Simulation summary

When Hf2BiYO8 in No. 42 is calculated with DFT-r2SCAN, the total magnetic moment per atom is 0.00 μ_B/atom.
We ran DFT-r2SCAN on Cr3Ti2Ge in No. 194 and found that its total magnetic moment per atom is 0.00 μ_B/atom.